Calculated properties

According to r2SCAN, PbSn3Ir4 [Imm2] has a formation energy of -0.15 eV per atom.